{"formula": "zincblende Al0.75Sc0.25N with 12.5% Gd cation substitution", "case": "fully relaxed Al30Sc12Gd6N48 supercell, one special quasi-random structure", "xc": "DFT (LDA)", "remark": "not checked against measurements", "lattice constant a [Å]": 4.564}
{"formula": "α-cristobalite SiO2(101) with 4.9 Q³ silanols/nm²", "case": "surface O atom (bonded to Si, and to Mo of the adsorbate; 0.1 Å above the adsorbate-free surface's top heavy atom) beside the adsorbed product of the step O-MoOCl3* + H2S → O-MoOCl2(SH)* + HCl (earlier: MoOCl4 binds at O-H and loses Cl as HCl), adsorbed at an areal density of 0.61/nm²", "xc": "r2SCAN ΔSCF on r2SCAN+rVV10 geometries", "remark": "its lab check passed, but had no case like this; the product may have lower forms; less sure, as electrons probably drifted into a level that the hole pulls down", "core-level O 1s binding energy (from the vacuum level of the adsorbate-free surface, calibrated to one measured line) [eV]": 538.06, "core-level O 1s binding-energy shift (relative to the substrate's own line) [eV]": 0.09, "final-state (screening) part of the O 1s shift (relative to the substrate's own line) [eV]": -1.27}
{"formula": "neutral Ar atom interacting with a neutral Ca atom in vacuum", "case": "lowest-energy state found, separate α and β spatial orbitals", "xc": "scalar-relativistic MP2", "remark": "unlike r2SCAN's", "net number of unpaired spins (0.2 Å apart)": 4, "net number of unpaired spins (0.25 Å apart)": 0.00, "net number of unpaired spins (0.7 Å apart)": 2}
{"formula": "amorphous In-Ga-Zn-O (In:Ga:Zn = 3:1:1)", "case": "In atom (bonded to 6 O; 3.75 Å from the defect) at an O vacancy holding one H (charge -1; as H on metal; the missing O was bonded to 2 In and 2 Zn; nearest metals Zn at 2.0 Å, In at 2.3 Å, In at 2.4 Å, Ga at 2.5 Å and Zn at 2.6 Å)", "xc": "DFT (r2SCAN)", "remark": "not checked against measurements; a learned potential made the glass; it may ionize in a larger cell; metals trap two of the electrons, and in HSE06 such forms are almost never as stable as charge +1; without the cell's charged background, about 0.2 eV higher per unit of positive charge; with the core hole its sign may differ", "initial-state In 1s binding-energy shift (relative to its element's mean in the defect-free film) [eV]": -0.39, "initial-state In 1s binding-energy shift (relative to the same atom without the defect) [eV]": -0.02}